First-principles data

At the RPBE+D3 level, a nanosheet of 1T-SnSe2 (4 layers) shows an ionization energy of 5.79 eV.
At the r2SCAN meta-GGA level, In5NP3As (010) in Imm2, No. 44 (8.2 Å film) shows a calculated smallest direct gap of 0.577 eV.
At the r2SCAN meta-GGA level, TaNb2N3 in Amm2 shows a V/N of 10.8 Å³ per atom.
At the PET-OMAD-S (machine-learned potential) level, a neutral sulfur-on-selenium antisite (site 2 of 2) in Cd6S3Se2Te in Cm, No. 8 (36-atom cell, from the pure elements) shows an E_f of -0.12 eV.
At the DFT-LDA level, a tin dopant on a niobium site in NbMo2 in P-3m1, No. 164 (under +2.4% of biaxial strain in the (0001) plane ({111} on the underlying cubic axes), 16.7% Sn) shows a D(E) averaged from about 0.4 eV below to about 0.4 eV above EF of 0.662 states/eV per atom.
According to GFN1-xTB (tight binding), ordered Ga0.5Al0.5As0.5P0.5 in I2_12_12_1, No. 24 has a bulk modulus B0 of 65 GPa.
According to MACE-MPA-0 (machine-learned potential), a neutral vacant boron site in BN in Fmm2, No. 42 (24-atom cell, B-rich) (remark: doubtful: it includes the strain energy of another functional's geometry) has an E_f of 7.06 eV.
At the rev-vdW-DF2 level, a nanosheet of PbSnO2Cl2 in Pc, No. 7 (1 layer) shows a heat of formation of -1.31 eV atom⁻¹.